Calculated properties

- (010)-oriented Al4PAsSb2 surface [Cm, No. 8], slab thickness = 6.2 Å: HSE06 calculated lowest direct bandgap 0.784 eV
- ordered Hg0.5Zn0.5S [Pmn2_1, No. 31]: HSE06 calculated lowest direct bandgap 1.474 eV
- (110)-oriented AlGaNAs surface [P222_1, No. 17], slab thickness = 7.1 Å: HSEsol calculated lowest direct bandgap 1.702 eV
- (11-20)-oriented CuSiAsS surface [R3m, No. 160], slab thickness = 7.5 Å: HSE06 calculated lowest direct bandgap 1.528 eV
- In4NP3, slab model of the (11-20) surface, around 10 Å in thickness: HSE06 calculated lowest direct bandgap 1.290 eV
- ZnAlNO [Pca21]: HSEsol calculated lowest direct bandgap 3.561 eV
- AgCl [R3m]: HISS calculated lowest direct bandgap 3.337 eV; vs experiment: AgCl (Fm-3m): smallest direct gap 5.15 eV (single crystal, direct transition at zone centre)
- (010)-oriented ordered CdS0.2Te0.8 surface [Cm, No. 8], slab thickness = 6.8 Å: LDA calculated lowest direct bandgap 1.436 eV
- (100)-oriented AlGa2In2N5 surface [C2, No. 5], slab thickness = 3.7 Å: HSE06 calculated lowest direct bandgap 2.125 eV
- ilmenite-type ZnTiO3 [R-3]: HSE06 calculated lowest direct bandgap 4.886 eV; vs experiment: band gap 3.06 eV
- InSbO3 [R3m, No. 160]: HSE06 calculated lowest direct bandgap 4.922 eV
- (100)-oriented TaSnO3 surface [C2, No. 5], slab thickness = 10.3 Å: HSE06 calculated lowest direct bandgap 1.393 eV
- (010)-oriented Ga4NP2As surface [Cm, No. 8], slab thickness = 5.6 Å: PBEsol calculated lowest direct bandgap 0.543 eV
- thortveitite-type Ca2As2O7 [C2/m], (110) surface, 11.1 Å film: HSE06 (remark: doubtful: the cells may differ in a second way, such as a distortion that only some of them made, so their differences needn't come from the stated change) calculated lowest direct bandgap 5.675 eV
- (11-20)-oriented Al3GaN3As surface [P3m1, No. 156], slab thickness = 6.5 Å: HSE06 calculated lowest direct bandgap 1.583 eV
- Pt3TeS5 [Cm, No. 8], freestanding sheet, number of layers: 1: HSE06+D3(BJ) calculated lowest direct bandgap 1.942 eV
- (010)-oriented HgCd3SeTe3 surface [Cm, No. 8], slab thickness = 9.1 Å: HISS calculated lowest direct bandgap 2.132 eV
- (010)-oriented AuK5Cl4 surface [C2/m, No. 12], slab thickness = 6.7 Å: HSE06 calculated lowest direct bandgap 3.548 eV
- CsRbZn2P2 [P-3m1]: r2SCAN calculated lowest direct bandgap 1.114 eV
- (100)-oriented WYN3 surface [Ama2, No. 40], slab thickness = 5.6 Å: HSE06 calculated lowest direct bandgap 2.663 eV
- (001)-oriented Ba4GeBr4 surface [C2/m, No. 12], slab thickness = 10.0 Å: HSE06 calculated lowest direct bandgap 1.084 eV
- SbSeCl [R-3m, No. 166], freestanding sheet, layer count 5: HSE06+D3 calculated lowest direct bandgap 1.471 eV, directionally averaged hole effective mass (harmonic mean) 3.109 m_e
- (100)-oriented AlYN2 surface [Pna2_1, No. 33], slab thickness = 11.9 Å: HSE06 calculated lowest direct bandgap 2.254 eV
- (001)-oriented SnGe2 surface [I4_1/amd, No. 141], hydrogen-terminated film, 9.0 Å thick: r²SCAN+SOC calculated lowest direct bandgap 0.948 eV
- TiS2I2 [C2/m, No. 12]: HSE12s calculated lowest direct bandgap 1.764 eV
- InSbGeTe4 [R3m, No. 160], freestanding sheet, layer count 2: r²SCAN+rVV10 (remark: doubtful: the gap is so narrow that the bands may be crossed or inverted) calculated lowest direct bandgap 0.436 eV
- Sr2Ca2SbBiO [I4mm, No. 107]: vdW-DF3-opt2 calculated lowest direct bandgap 0.929 eV
- (11-20)-oriented B4P3As surface [P3m1, No. 156], slab thickness = 6.5 Å: LDA calculated lowest direct bandgap 1.401 eV
- tetragonal TcCsO4: HSE12s calculated lowest direct bandgap 5.463 eV
- HfSi2C3 [Imm2]: HISS calculated lowest direct bandgap 1.615 eV
- (001)-oriented BaTeO4 surface [P2_1/c, No. 14], slab thickness = 6.8 Å: HSE06 calculated lowest direct bandgap 4.321 eV
- (010)-oriented NbAlSc2O7 surface [Cm, No. 8], slab thickness = 8.9 Å: HSE06 calculated lowest direct bandgap 5.490 eV